Simulation summary

Compound, Space group, System, Theory, Result
CuAlAs2P2, C2, -, MACE-MPA-0 (machine-learned potential), mean atomic volume 19.4 A^3/atom
SnSi₉, I-4m2, uniaxial strain ε = +0.5% along [001], GFN1-xTB (tight binding), mean atomic volume 22.9 A^3/atom
Ag₂HfMoF₁₂, Cmmm, uniaxial strain ε = -1% along [010], rev-vdW-DF2, lattice parameter a 7.251 Å; lattice constant b 7.198 Å; unit cell dimension c 9.529 Å; crystallographic density Dx 4.796 g/cc; mean distance to the closest neighbouring atom 1.973 Å; minimum distance from Ag to its nearest neighbors 2.270 Å
BaCaTi₂O₆, Fm-3m, (111)-plane biaxial strain: +0.75%, r2SCAN, lattice parameter a 7.884 Å; crystallographic density Dx 5.003 g/cc; mean distance to the closest neighbouring atom 2.132 Å; minimum distance from O to its nearest neighbors 1.971 Å; longest center-to-vertex distance in the O coordination polyhedron 1.971 Å; strain component in the direction normal to (111) -0.445 %